At the r2SCAN+rVV10 level, Pb (110) on a PbSe (110) substrate shows a shortest distance across of 2.94 Å and an interface dipole of -0.244 eV.

At the r2SCAN+rVV10 level, Al (111) on an InP (111)A substrate, coincidence cell 4 shows a shortest distance across of 2.36 Å and an interface dipole of -1.15 eV.

According to r2SCAN+rVV10, Tl₂O (0001) on a Si (111) substrate has a shortest distance across of 2.68 Å.

According to r2SCAN+rVV10, Co₂FeSi (111) on an AuSn₄ (001) substrate has a shortest distance across of 2.56 Å.

At the r2SCAN+rVV10 level, Ni₃S₂ (101̄1) on a CuScO₂ (112̄0) substrate shows a shortest distance across of 1.99 Å and an interface dipole of 0.938 eV.

According to r2SCAN+rVV10, TaSi₂ (101̄1) on a Ca₂Ge (001) substrate has a shortest distance across of 2.40 Å and an interface dipole of 2.24 eV.

At the r2SCAN+rVV10 level, WC (101̄0) on a rhombohedral GeTe (112̄0) substrate shows a shortest distance across of 2.00 Å and an interface dipole of 0.796 eV.

According to r2SCAN+rVV10, K (110) on a Zn₂PN₃ (100) substrate has a shortest distance across of 2.62 Å and an interface dipole of -1.15 eV.

At the r2SCAN+rVV10 level, Pt (111) on a Rb₂Te (111) substrate shows a shortest distance across of 2.61 Å and an interface dipole of 4.34 eV.

At the r2SCAN+rVV10 level, Pt (100) on a NaErS₂ (101̄4) substrate shows a shortest distance across of 2.34 Å and an interface dipole of 1.89 eV.

At the r2SCAN+rVV10 level, Ti₂AlN (0001) on a BeSe (110) substrate shows a shortest distance across of 2.33 Å and an interface dipole of 0.937 eV.

At the r2SCAN+rVV10 level, RuAl (100) on an InSe (0001) [P6₃/mmc] substrate shows a shortest distance across of 2.44 Å and an interface dipole of -0.602 eV.

At the r2SCAN+rVV10 level, TaAs₂ (201̄) on a SiC₂N₄ (100) substrate shows a shortest distance across of 2.08 Å and an interface dipole of -1.03 eV.

At the r2SCAN+rVV10 level, NdCd (100) on a SnF₃ (100) substrate shows a shortest distance across of 2.25 Å and an interface dipole of -1.41 eV.

At the r2SCAN+rVV10 level, Fm-3m TiN(100) on I4/mcm BaTe2(101) shows a shortest distance across of 2.72 Å and an interface dipole of -1.52 eV.

At the r2SCAN+rVV10 level, Pm-3m PdCu3(100) on R-3m MgCN2(01-12) shows a shortest distance across of 2.09 Å and an interface dipole of 1.07 eV.